Computed values

[DFT-r2SCAN] KSr2RuO5 (space group Immm): theoretical energy band gap = 1.43 eV